Calculations on a missing arsenic atom in ZB gallium(III) arsenide (charge 0, spin 1/2, about Cs symmetry, nucleus: As with 4 Ga at 2.45 to 2.49 Å, 2.49 Å from the atom with the most spin) with r2SCAN on HSE06 geometries (remark: this charge is never the stable one; the isotropic part lacks core polarization; in a test radical the isotropic part was over 25% off the all-electron value) yield an A_iso(⁷⁵As) of 112 MHz and a ⁷⁵As anisotropic hyperfine constant b (A∥ = a + 2b) of 14.4 MHz.